Simulation summary

Compound; Symmetry; Case; Method; Remark; top zone-centre optical mode [1/cm]
Ca3CoC4; C2/m; -; hybrid DFT (HSE06); without LO-TO splitting; 1678
La₂AgIn₃; P3m1; at 6 GPa; hybrid DFT (HSE06); without LO-TO splitting; 178
Be₂ZnHgS₄; P4̄2m; -0.5% (001) biaxial strain; DFT (r2SCAN); without LO-TO splitting; 541
Al₄RhNi; I422; -; hybrid DFT (HSE06); without LO-TO splitting; 379
Cu₂ZnSiS₃Te; Cm; -; PET-OMat-S (machine-learned potential); without LO-TO splitting; 458
LaAuGe; P-6m2; -; PET-OMat-S (machine-learned potential); without LO-TO splitting; 186
Ti₂ZnGe₃; Amm2; -; DFT (r2SCAN); without LO-TO splitting; 310
Hf3Te2; I4/mmm; -; rVV10; without LO-TO splitting; 163
Mg₂PtZn₃; R3̄m; -; hybrid DFT (HSE06); without LO-TO splitting; 289
Ti₆N; Cmmm; -; MACE-MPA-0 (machine-learned potential); without LO-TO splitting; 539
SnCdSeTe; P6₃mc; at the lattice parameters of SnZnSeTe; rVV10; without LO-TO splitting; 195
PdTe₂; P3̄m1; -; rev-vdW-DF2; without LO-TO splitting; 178
V₃Al; P4/mmm; -2.4% (100) biaxial strain; AM05; without LO-TO splitting; 353
CsRbLi₂Zn₂O₄; C222; -2% strain applied along the [001] axis; DFT (r2SCAN); without LO-TO splitting; 572
In₂GaAsPSb; Cm; sheared by +1.12% between the [100] and [010] axes; PET-MAD-S 1.6 (machine-learned potential); without LO-TO splitting; 335
Sn₃S₂Se₄; P3̄m1; at the lattice parameters of Zr₃S₂Se₄; DFT (LDA); without LO-TO splitting; 343